Simulation summary

formula	symmetry	case	method	remark	surface energy [J/m2]	observed
(110)-oriented HfCrFeAl surface	#216	8.6 Å slab	LDA	doubtful: it includes the strain energy of another functional's geometry	2.71	-
HfPd2Au6	C2/m	(100) surface, 11.7 Å film	MACE-MPA-0 (machine-learned potential)	-	0.84	-
Al	P4132	(001) surface, 10.4 Å film	PBEsol	-	1.02	Al (Fm-3m): mean surface energy = 0.98 J/m² (solid-vapor surface)
(101)-oriented AgTaO3 surface	#127	4.8 Å slab	HSE06	-	0.54	-